β-Ga2O3 (C2/m) with Ta on 4.17% of the Ga sites (1.6×10²¹ cm⁻³), periodic array of neutral dopants, site beside 6 O, at the undoped r2SCAN lattice, site symmetry m, no spin-orbit coupling by LAK on r2SCAN geometries (remark: not checked against measurements) => computed bandgap of the undoped material 3.243 eV
tungstenite (WS₂) (P6₃/mmc, hexagonal), C(S), 2H polytype, at the measured lattice, charge -2, C3v symmetry, local vibrational mode: the highest of 3, 2-fold degenerate by r2SCAN => ¹²C→¹³C isotope shift of the harmonic frequency for the defect's C atom -24.3 cm-1
adsorbate-free (111) surface of CoSi₂ with Si/Co/Si as its top three atomic layers, Cl atom (bonded to Si of the surface) of reacted WCl6 (split into Cl5W (on Co and Si) and Cl (on Si)), surface coverage 0.91 nm⁻² by RPBE ΔSCF on r2SCAN+rVV10 geometries (remark: its lab check passed, but had no case like this; other products may be lower) => Cl 2p3/2 core-level binding energy relative to EF (calibrated against one experimental peak) 198.31 eV
bimolecular gas-phase exchange SnCl₂ + SiH₂Cl₂ → SnHCl + SiHCl₃ by CCSD(T)//ωB97X-D3(BJ) (remark: not checked against measurements) => H(products) − H(reactants) at 298 K 56.3 kJ/mol